Computed values

formula & space group & case & theory & remark & result \\
\hline
ordered Mo$_{0.75}$W$_{0.25}$Se$_2$ & Pm, no. 6 & - & GFN1-xTB (tight binding) & doubtful: it relaxed to a cell whose proportions differ from the given one's by over 8% & configurational energy (R3m ordering taken as zero) -0.061 meV/atom \\
K$_5$AgO$_2$Te & P4/mmm, no. 123 & - & HSE06 hybrid DFT & - & incompressibility 23 GPa \\
ordered Cs$_2$Cd$_{0.5}$Zn$_{0.5}$Sn & C2/m, no. 12 & - & revTPSS & - & computed minimum direct energy gap 0.508 eV \\
niningerite (MgS) & - & - & GW (G0W0@PBE) & - & computed minimum direct energy gap 5.212 eV \\
Ni$_3$Sb$_2$ & Ibam, no. 72 & under biaxial strain of -1% in the (001) plane & DFT-LDA & - & D(E) averaged from about 0.2 eV below to about 0.2 eV above E$_F$ 0.490 states/eV per atom \\
Cu$_4$As$_6$N$_{12}$O & I$\bar{4}$3m, no. 217 & - & DFT (PBEsol) & - & net magnetic moment μ 0.11 μB/atom \\
RbCdSbCl$_6$ & P312, no. 149 & under biaxial strain of -1.2% in the (0001) plane & ωB97X & - & computed minimum direct energy gap 8.852 eV \\
Cr$_2$NiAu & P4/mmm, no. 123 & +2.4% [110] uniaxial strain & WC & - & D(E) averaged from about 0.4 eV below to about 0.4 eV above E$_F$ 1.069 states/eV per atom; largest single-site spin moment (m$_{max}$) 2.138 Bohr magnetons \\